Computed values

1. Bi1 Pd3 (Pmma, orthorhombic), phosphorus-for-bismuth substitution (site 2 of 2), 1 in 8: rMS-RPBEl substitution energy E_sub 0.49 eV
2. Ti4Pt3NiGe4 (Amm2), Sb substituting for Ge (next to 4 Pt), 1 in 8: SOGGA11 (remark: doubtful: it includes the strain energy of another functional's geometry) substitution energy E_sub 0.83 eV
3. BaInSb (Pnma), Si substituting for Sb, 1 in 8: AM05 (remark: doubtful: it includes the strain energy of another functional's geometry) substitution energy E_sub 1.26 eV
4. Al1 Cu2 In1 Se4 (I-42m, tetragonal), thallium-for-indium substitution, 1 in 4: DFT (PBEsol) substitution energy E_sub 0.81 eV
5. Nb5 Te4 (I4/m, tetragonal), phosphorus-for-tellurium substitution, 1 in 12: r2SCAN meta-GGA substitution energy E_sub -0.96 eV
6. Au1 S2 Tl1 (P4/mbm, tetragonal), silver-for-gold substitution, 1 in 8: DFT (PBEsol) substitution energy E_sub 0.52 eV
7. Ni1 Ru1 Sc1 Zn1 (F-43m, cubic), niobium-for-scandium substitution, 1 in 8: PET-MAD-S 1.6 (machine-learned potential) substitution energy E_sub -0.04 eV
8. Ca1 Co1 Ga4 (P21/m, monoclinic), iridium-for-cobalt substitution, 1 in 4: PET-OMat-S (machine-learned potential) substitution energy E_sub -0.68 eV
9. SrIrZnO5 (C2/c), Ga substituting for Zn, 1 in 4: r2SCAN meta-GGA substitution energy E_sub -1.98 eV
10. Ba1 N1 Pd1 (P42/mmc, tetragonal), oxygen-for-nitrogen substitution, 1 in 8: HSE06 hybrid DFT (remark: doubtful: it includes the strain energy of another functional's geometry) substitution energy E_sub -3.21 eV
11. B2 PdAl (Pm-3m), Sb substituting for Pd, 1 in 16: DFT-LDA (remark: doubtful: it includes the strain energy of another functional's geometry) substitution energy E_sub 3.53 eV
12. Ca1 Ir1 Sr2 (Pnma, orthorhombic), cobalt-for-iridium substitution, 1 in 8: r2SCAN meta-GGA substitution energy E_sub 2.41 eV
13. Ba3Ag2 (R-3), La substituting for Ba (14-fold site), 1 in 18: HSE06 hybrid DFT substitution energy E_sub 0.23 eV
14. Cd3Zn4Se7 (R3), Hg substituting for Cd, 1 in 6: r²SCAN+D4 (remark: doubtful: it includes the strain energy of another functional's geometry) substitution energy E_sub 1.02 eV
15. Fr1 Na2 S4 Sb1 (I-42m, tetragonal), tin-for-antimony substitution, 1 in 4: HSE06 hybrid DFT (remark: doubtful: it includes the strain energy of another functional's geometry) substitution energy E_sub 1.04 eV
16. F6 In1 Li1 Rb2 (Fm-3m, cubic), thallium-for-rubidium substitution, 1 in 8: DFT (PBEsol) substitution energy E_sub 2.32 eV
17. Hf1 Pd4 Sc1 Si2 (Amm2, orthorhombic), indium-for-silicon substitution (next to 6 Pd and 3 Sc), 1 in 8: r2SCAN meta-GGA substitution energy E_sub 1.07 eV
18. Hf3Ti2Se9Te (P3m1), Nb substituting for Hf (site 1 of 3), 1 in 9: HSE06+D3(BJ) (remark: doubtful: it includes the strain energy of another functional's geometry) substitution energy E_sub 2.29 eV
19. Cu1 Pt7 (Fm-3m, cubic), bismuth-for-copper substitution, 1 in 4: LDA+SOC (remark: doubtful) substitution energy E_sub 0.73 eV
20. Al2 Ga1 Sb3 (P2, monoclinic), indium-for-gallium substitution, 1 in 4: r²SCAN+rVV10+SOC (remark: doubtful: it includes the strain energy of another functional's geometry) substitution energy E_sub 0.05 eV
21. D03 Fe3Ge, platinum-for-germanium substitution, 1 in 8: DFT (PBEsol) substitution energy E_sub 0.91 eV
22. B1 Pt2 (P63/mmc, hexagonal), iridium-for-platinum substitution, 1 in 16: PET-OMat-S (machine-learned potential) substitution energy E_sub 0.27 eV
23. Ca2 Ga4 Pt1 Zn3 (P-4m2, tetragonal), sodium-for-calcium substitution, 1 in 8: PET-OMat-S (machine-learned potential) substitution energy E_sub 1.37 eV
24. Bi1 In1 (P4/nmm, tetragonal), manganese-for-indium substitution, 1 in 16: HSE06 hybrid DFT (remark: doubtful: it relaxed to a cell whose proportions differ from the given one's by over 8%) substitution energy E_sub 0.53 eV
25. Mn3Ga (P21/m), In substituting for Ga, 1 in 8: MACE-MPA-0 (machine-learned potential) (remark: doubtful) substitution energy E_sub 1.30 eV
26. Ag1 Ca2 N1 Rh1 (P4/mmm, tetragonal), cadmium-for-calcium substitution, 1 in 12: DFT (PBEsol) substitution energy E_sub 2.00 eV
27. Na3CrH6 (R-3), Cd substituting for Cr, 1 in 7: MACE-MPA-0 (machine-learned potential) substitution energy E_sub 1.95 eV
28. Ge1 Hf3 Ru4 (Pmmm, orthorhombic), arsenic-for-germanium substitution, 1 in 4: PET-OMat-S (machine-learned potential) substitution energy E_sub 0.62 eV
29. Ca1 Sn1 Sr2 Te4 (P2/m, monoclinic), bismuth-for-tin substitution, 1 in 4: rev-vdW-DF2 (remark: doubtful: it includes the strain energy of another functional's geometry) substitution energy E_sub 1.37 eV
30. h-BaTiO3, silver-for-titanium substitution (site 1 of 2), 1 in 6: DFT (PBEsol) (remark: doubtful: the cell's symmetry or starting geometry may have kept it from a lower structure) substitution energy E_sub 10.92 eV
31. Ti5Se4 (I4/m), Ru substituting for Ti (7-fold site), 1 in 15: MS-B86bl (remark: doubtful: it includes the strain energy of another functional's geometry) substitution energy E_sub 1.50 eV
32. Ge2 In1 Na1 O6 (C2/c, monoclinic), nitrogen-for-oxygen substitution (2-fold site), 1 in 24: HSE06 hybrid DFT substitution energy E_sub 4.79 eV